formula & symmetry & case & method & remark & result \\
\hline
product complex of the gas-phase reaction Ti(N(CH3)2)4 + Si(OH)(NH2)3 → Ti(OSi(NH2)3)(N(CH3)2)3 + HN(CH3)2 & - & singlet; second reactant: a molecular model of a silanol on nitride; surface modeled: silicon nitride & ωB97X-D3(BJ) & - & r(Ti–N) of the scissile bond 2.42 Å; Mayer bond order of the reaction's scissile Ti–N bond 0.29; r(H–O) of the scissile bond 2.68 Å; Mayer bond order of the reaction's scissile H–O bond 0.00; Ti–O distance (bond formed in the reaction) 1.85 Å; Ti–O Mayer BO (bond made in the reaction) 0.86 \\
atomic hydrogen on the (111) surface of rhodium precovered with 2.5 ethylcyclopentadienyl groups per square nanometer & - & in-plane cell area 1.57 nm² & r2SCAN+rVV10//rev-vdW-DF2 & the same calculation in rev-vdW-DF2 missed its lab check on clean surfaces; the slab's lower magnetic state isn't used & formation energy relative to H₂(g) -0.53 eV \\
amorphous InGaZnO4 of low density (5.24 g/cm³) & - & O atom (bonded to 1 In, 1 Ga and 1 Zn at 1.88 to 2.05 Å), defect-free, quenched sample 8 & r²SCAN & such values missed their lab check; a learned potential made the glass & electric quadrupole coupling constant C_Q of the O-17 nucleus 4.94 MHz; quadrupolar asymmetry parameter η_Q 0.46 \\
Si dangling bond with two C back-bonds and one N back-bond near the nitridated SiO$_{2}$/4H-SiC(11$\bar{2}$0) interface & - & 0.6 Å into the 4H-SiC from interface 1, total charge +1, reaction: among the atoms of Si-H, a step that forms C-H & HISS & one path at one site in one model; the end differs between HSE06 and r2SCAN; the same calculation in HSE06 missed its lab check & energy of the final state relative to the neutral passivated site alone and a hole at the valence edge of 4H-SiC 1.81 eV \\
atomic Mo adsorbed on Mo(110) precovered with 23.2 B per nm² & - & 1.12 nm² cell & optB88-vdW//rev-vdW-DF2 & the same calculation in rev-vdW-DF2 missed its lab check on clean surfaces & ΔE_form vs. Mo(s) -0.48 eV; adsorption energy difference from the bare surface (positive if weaker) -1.51 eV \\
(101)-oriented α-cristobalite SiO₂ with a single-silanol surface concentration of 4.9 × 10¹⁴ cm⁻² & - & surface O atom (bonded to H and Si, and to Hf of the adsorbate; 0.2 Å above the adsorbate-free surface's top heavy atom) beside intact adsorbed HfCl4, surface coverage 0.61 nm⁻² & r2SCAN+rVV10 & - & bonded O–H distance 0.97 Å; bonded O–Si distance 1.66 Å; substrate–adsorbate bond distance d(O–Hf) 2.29 Å \\
tetragonal ordered Ge₀.₂₅Si₀.₇₅ & No. 115 & Zr dopant on a Si site, ordered alloy, 2g site coordinated by 2 Si and 2 Ge, mean distance 2.38 Å & DD-RSH-CAM & - & distance between Zr and its nearest neighbor Si in the 0 charge state 2.54 Å; Zr off-site displacement, q = 0 0.94 Å \\
freestanding anatase-phase (I41/amd) TiO₂ nanosheet with (100) faces and 8 cation layers & - & under +2% biaxial strain, clean surfaces & LDA on r2SCAN+rVV10 geometries & not checked against measurements & surface formation energy (mean of both faces, relative to the equally strained crystal) 0.94 J/m^2; absolute vacuum-level difference between the two surfaces 0.00 eV \\
rhombohedral LaAlO₃ & No. 167 & O vacancy, net charge 0 e & r²SCAN & such values missed their lab check, which had only other elements & initial-state Al 2p BE shift vs. the perfect crystal (avg. of 2 atoms, 1.9 Å from defect center) 0.02 eV; defect-induced change in the 3d binding energy of one lanthanum atom 2.5 Å from the center of the defect (initial-state model, relative to the perfect crystal) -0.15 eV; initial-state La 3d BE shift vs. the perfect crystal (avg. of 2 atoms, 2.7 Å from defect center) -0.24 eV; defect-induced change in the 3d binding energy of one lanthanum atom 2.8 Å from the center of the defect (initial-state model, relative to the perfect crystal) -0.27 eV \\
3C-SiC & F-43m & vacancy on C's site, charge +2 & PBEsol (partly with r2SCAN force constants) + T-matrix & not checked against measurements; the defect's scattering is probably a little low; a weak resonance can come from the cell's size; from a small supercell, whose images affect the defect strongly; a lower structure may have been missed; this charge state may not be the stable one & phonon frequency at the scattering resonance 5.5 THz \\
the (11-27)[1-100] symmetric tilt grain boundary in hcp Zr & - & - & r²SCAN & r2SCAN puts another bulk phase lower; may depend on the cell's size; the boundary is a wide layer & r_max of interstitial sites (site centre to nearest nucleus) 2.30 Å \\
bare W(110) & - & isopropoxodimethylaluminium adsorbed on a full inhibitor layer of aniline (bound by aniline → C6H6N* + ½ H2; 2.0 per nm²), less one molecule per cell,, 1.48 nm² cell & transition-state theory on rev-vdW-DF2//r2SCAN+rVV10 & not checked against measurements; with estimated vibrations & Arrhenius activation energy for molecular desorption (250 °C) 2.31 eV; log10(k_des/s⁻¹) for molecular desorption at 150 °C -7.6; log10(k_des/s⁻¹) for molecular desorption at 250 °C -2.3; log10(k_des/s⁻¹) for molecular desorption at 350 °C 1.2 \\
Ru_5 on clean α-Al₂O₃(0001) & - & lowest-energy geometry found, no chemical reaction with the support & PBEsol & the same calculation in r2SCAN+rVV10 missed its lab check & energy per atom to break the cluster up completely into isolated adatoms on the surface 2.79 eV; single-atom removal energy, referenced to an isolated adatom on the surface 3.79 eV; per-atom energy with the bulk metal as zero 2.78 eV; E_bind per atom, free-atom reference (positive = stable) 4.99 eV; fragmentation energy, N → 3 + 2 atoms, both fragments adsorbed 4.47 eV \\
aqueous-phase reaction of P(O)(OH)₂(OP(O)(OH)₂) with H₂O to give two molecules of H₃PO₄ & - & 1 M undissociated species in pure water, implicit solvent only & ωB97M-V/C-PCM//B3LYP-D4 & checked against only a few measurements & reaction Gibbs energy Δ_rG at 25 °C -25.3 kJ/mol \\
orthorhombic TiSi₂ & No. 70 & Zn diffusion by exchange with a vacancy, Si-site substitutional–vacancy pair, vacancy also on the Si site, a shortest and c longest axis & r²SCAN & - & net atomic charge of Zn from Bader analysis, lowest-energy state -0.18 e; magnetic moment of Zn in the lowest-energy state 0.0 μB; ΔV_rel (ground state) 3.2 Å³; shortest Zn–Si interatomic distance in the most stable configuration 2.57 Å; shortest Zn–Ti interatomic distance in the most stable configuration 2.62 Å \\
dissociative electron capture by gaseous Si(O)H₂ to give SiH₂⁻ and atomic oxygen & - & - & CCSD(T)//ωB97X-D3(BJ) & not checked against measurements & thermodynamic energy threshold E_thr at 0 K 5.17 eV \\
gaseous ZrI4⁺ & - & doublet, cation of: zirconium tetraiodide & ωB97X-D3(BJ) & - & zero-point energy E_ZP 0.078 eV; minimum harmonic frequency ω_min 33 cm⁻¹; maximum harmonic wavenumber ν̃_max 322 cm⁻¹ \\
gaseous GeCl & - & name: chlorogermylidyne radical & ωB97X-D3(BJ) & - & Hirshfeld charge of the germanium atom 0.20 e; Hirshfeld charge of the chlorine atom -0.20 e; Hirshfeld spin population on the Ge atom 0.90; Hirshfeld spin population on the Cl atom 0.10 \\
amorphous Si3N4 with 4.3 NH2 and 4.3 NH per nm² & - & reaction N-H* + Hf(MeCp)2Me(OMe) → N-Hf(MeCp)2Me* + MeOH (Hf(MeCp)2Me(OMe) = methoxo(methyl)bis(methylcyclopentadienyl)hafnium) at a full inhibitor layer of acetylacetone (enol) (bound by Hacac + NH2* → C5H7O2* + NH3; 3.4 per nm²), 1.16 nm² cell, gas at 10 Pa & transition-state theory on HSE06-D3(BJ)//r2SCAN+rVV10 & not checked against measurements; from a constrained structure, not a true saddle; its edge-sharing tetrahedra may be unusually reactive; one patch of a glass that a learned potential made; the final products' energy is unknown; the slab has a lower form; with estimated vibrations & log10 of the site-normalized net reaction rate in s⁻¹ at 150 °C, with competing channels neglected -99.6; log10 of the site-normalized net reaction rate in s⁻¹ at 250 °C, with competing channels neglected -81.5; log10 of the site-normalized net reaction rate in s⁻¹ at 350 °C, with competing channels neglected -69.2 \\
amorphous Ga-Zn mixed oxide with a molar Ga-to-Zn ratio of 1:1 & - & O vacancy (charge +1; the missing O was bonded to 2 Ga and 1 Zn; nearest metals Ga at 1.7 Å, Ga at 1.9 Å, Zn at 2.6 Å, Zn at 2.8 Å and Ga at 3.3 Å) & r²SCAN & not checked against measurements; a learned potential made the glass; it may ionize in a larger cell; this form is never the stable one in HSE06 & standard deviation of the complete electron paramagnetic resonance line shape from hyperfine coupling to indium, gallium and hydrogen nuclei 57.5 mT; residual In, Ga and H hyperfine-induced ESR width without the dominant nucleus (SD of the full spectrum about its centre) 11.0 mT; spin participation number divided by the number of atoms in the cell (N ≈ 160) 0.051 \\
amorphous Ga-Zn mixed oxide with a molar Ga-to-Zn ratio of 2:1 & - & Ga atom (bonded to 4 O; to 5 O without the defect; 2.30 Å from the defect) at an O vacancy holding one H (charge -1; as H on metal; the missing O was bonded to 3 Ga; nearest metals Ga at 1.9 Å, Ga at 1.9 Å, Ga at 2.3 Å, Zn at 3.2 Å and Ga at 3.3 Å) & LAK on r2SCAN geometries & such values missed their lab check; a learned potential made the glass; metals trap two of the electrons, and in HSE06 such forms are almost never as stable as charge +1 & ⁷¹Ga quadrupole coupling constant (C_Q) 14.4 MHz \\
Ir(111), with a quarter layer of O in fcc hollows (2×2) & - & Si atom (bonded to N and 3 C) of intact adsorbed SiMe3(NMe2), coverage 0.98 per nm² & r2SCAN+rVV10 & at best metastable, as a reacted form is lower & bonded Si–N distance 1.78 Å; distance from Si to its nearest bonded C neighbour 1.86 Å; longest Si-C bond distance 1.87 Å; height above the topmost non-hydrogen atom of the adsorbate-free surface 3.1 Å \\
tetragonal Ti₃Pd₅ & No. 123 & relaxed using the r2SCAN functional & r2SCAN + Boltzmann transport with a constant relaxation time & this method missed its lab check on Hall coefficients for a constant mean free path; the lattice has imaginary phonons at 295 K in one or more functionals; the mean Hall coefficient's sign depends on the scattering that is assumed; so anisotropic that a polycrystal's value can lie far from the mean & ordinary Hall coefficient R_0 at 295 K in a weak field parallel to a (negative for electron-like carriers) -3.63 ×10⁻¹⁰ m³/C; low-field ordinary Hall coefficient R_H at 295 K for B ∥ c 0.785 ×10⁻¹⁰ m³/C; ordinary Hall effect (OHE) coefficient averaged over orientations at 295 K (weak field, negative for electrons) -2.16 ×10⁻¹⁰ m³/C \\
gas-phase dissociation SnH2(NMe3)⁺ → SnH2 + NMe3⁺ & - & - & ωB97M-V//ωB97X-D3(BJ) & not checked against measurements & dissociation energy (T = 0 K) 1.76 eV \\
hexagonal TaN & No. 187 & free-standing 1.76 nm thick (11-20) film, d = 12 ML, current parallel to [11̄00], T = 300 K & RPBE on rescaled r2SCAN geometries & not checked against measurements & ballistic conductance per unit width at E − E_F = -0.2 eV 4.37 G₀/nm; ballistic conductance per unit width at E − E_F = -0.1 eV 3.09 G₀/nm; ballistic conductance per unit width at E − E_F = +0.1 eV 2.06 G₀/nm; ballistic conductance per unit width at E − E_F = +0.2 eV 3.08 G₀/nm \\
gas-phase dissociative ionization e⁻ + GeH3(iPr) → GeH3⁺ + iPr + 2 e⁻ & - & - & r2SCAN-D4//ωB97X-D3(BJ) & not checked against measurements & thermodynamic energy threshold E_thr at 0 K 10.88 eV \\
cyclo[C(CH(CH₃)₂)CH₂CH₂CH(CH₃)CH₂CH₂]* → cyclo[C(CH(CH₃)₂)CH₂CH₂CH(CH₃)CH₂CH]* + H* on Ru(101̄5) & - & - & RPBE//rev-vdW-DF2 & - & forward barrier E_a,fwd, referenced to the adsorbed reactant 0.06 eV \\
peroxide state of self-trapped holes (charge +2) in amorphous Ga-Zn oxide with cation ratio Ga:Zn = 1:5 & - & at most a few Å from an O site at E_VBM, starting coordination 4 × Zn (r = 1.91, 1.92, 2.06, 2.08 Å) & HSE06 & a learned potential made the glass; not checked against measurements, and a related check on crystals missed; a single hole may be bound too weakly; one site in one model; a lower form of another sort isn't counted & effective correlation energy U -0.53 eV \\
gaseous Pt(CO)2(SMe2) & - & name: dicarbonyl(dimethyl sulfide)platinum & binary-encounter-Bethe (BEB) theory on Hartree-Fock orbitals with an ωB97M-V threshold & not checked against measurements; Hartree-Fock's electronic state may differ from DFT's & total EI cross section (70 eV) 20.2 Å²; total EI cross section (100 eV) 20.0 Å²; total EI cross section (200 eV) 16.3 Å²; total EI cross section (500 eV) 9.81 Å²; total EI cross section (1000 eV) 6.01 Å² \\
the reaction CH3N(C)CH2CN(CH)CH3* → CH3N(C)CH2C* + CH3NCH* on Ni(111) & - & - & rev-vdW-DF2 & this method missed its lab check & forward barrier E_a,fwd, referenced to the adsorbed reactant 0.53 eV \\
gas-phase reaction Zr(NEtMe)(OMe)3 → Zr(NHMe)(OMe)3 + C2H4 & - & - & transition-state theory on r2SCAN-D4//PBE0-D3(BJ) & not checked against measurements & log10 of the high-pressure-limit rate constant in s⁻¹ at 200 °C -15.9; log10 of the high-pressure-limit rate constant in s⁻¹ at 300 °C -10.6; log10 of the high-pressure-limit rate constant in s⁻¹ at 400 °C -6.9 \\
amorphous HfO₂ with 6.7×10¹⁴ OH/cm² & - & reaction O-H* + HfCp(NMe2)3 → O-Hf(C5H5)(NMe2)2* + HNMe2 (HfCp(NMe2)3 = (cyclopentadienyl)tris(dimethylamido)hafnium) at a full inhibitor layer of hexanethiol (bound by HexSH + OH* → C6H13S* + H2O; 4.2 per nm²), surface cell area 1.19 nm², p = 10 Pa & transition-state theory on ωB97M-V//r2SCAN+rVV10 & not checked against measurements; from a constrained structure, not a true saddle; one patch of a glass that a learned potential made; the final products' energy is unknown; with estimated vibrations & log10 of the site-normalized net reaction rate in s⁻¹ at 150 °C, with competing channels neglected -56.3; log10 of the site-normalized net reaction rate in s⁻¹ at 250 °C, with competing channels neglected -46.9; log10 of the site-normalized net reaction rate in s⁻¹ at 350 °C, with competing channels neglected -40.5 \\